First-principles data

* Al1 N1 Sc3 (Pm-3m): r2SCAN with the coupling to phonons r2SCAN electronic specific heat coefficient γ, including any spin-orbit correction 6.93 mJ/(mol K²)
* Cu9 Si2 Zn2(100) (I-43m): DFT (r2SCAN) workfunction 4.50 eV
* C4 Co1 Li1 Sc2 (Immm): DFT-PBEsol enthalpy of formation -0.26 eV/atom
* Bi1 N1 (P6₃mc): hybrid DFT (HSE06) computed direct gap Eg^dir 1.02 eV
* Dy1 Hf1 I1 N2 (P3m1): r2SCAN with independent particles and G0W0's gap, at long wavelengths IPA birefringence Δn(0) in the static limit 0.129, zero-frequency IPA refractive index n(0) 2.44
* As2 Ba1 In2(10-11) (P6₃/mmc): r2SCAN+rVV10 specific surface energy 0.79 J/m^2
* C2 Ti1 W1(10-10) (P6₃/mmc): DFT (r2SCAN) specific surface energy 2.87 J/m^2
* ordered Hf₀.₅Zr₀.₅(21-30) (P-6m2): DFT (r2SCAN) specific surface energy 1.93 J/m^2
* cubic BaZrO₃, temperature: 300: PET-MAD, anharmonic (SCPH), static frequency at 300 K, on a structure that the potential relaxed and DFT didn't static frequency of the lowest Γ-point optical phonon at 300 K from SCPH with a machine-learned potential 114 cm^-1
* Cu1 Li3 S8 (P2₁2₁2): DFT (r2SCAN) density ρ 2.75 g/cm³, formation energy with respect to competing phases 67 meV per atom, E_coh per atom 3.22 eV/atom, density of states at the Fermi level 0.37 per eV per atom
* BiNiO3 (P21/c): DFT (r2SCAN) bulk modulus B0 140 GPa
* Bi2 Ca1 Te3 Y2 (P4/nmm): r2SCAN+rVV10 elastic shear modulus 33 GPa, Young's modulus 82 GPa